Calculated properties

We ran r2SCAN on Al1 Ga1 Ni8 in #194 and found that its compression modulus is 205 GPa.
We ran r2SCAN+rVV10 on KSc3O5 in C2/m and found that its compression modulus is 62 GPa.